1. CuIn2Al3O8 in Cm: DFT (PBE) ΔE_f -2.09 eV/atom